DFT results

| Compound | Symmetry | Method | Remark | ΔH_mix relative to CaMnCl₆ (C2) and CaMnBr₆ (C2) [meV/atom] |
|---|---|---|---|---|
| CaMnBr₄Cl₂ | C2 | LDA+U | doubtful: it includes the strain energy of another functional's geometry | -8.854 |